Computed values

## La2ScHfAs4 (P2/m)
r2SCAN results
ħω_p (intraband, unscreened): 3.66 eV
lowest of the three principal unscreened plasma energies: 3.57 eV
energy of the lowest-lying plasmon: 0.92 eV
energy width of the transparent range above the plasmon: 0.10 eV
solar absorptivity of the opaque material: 61 %
visible light transmittance of a 10 nm film: 34 %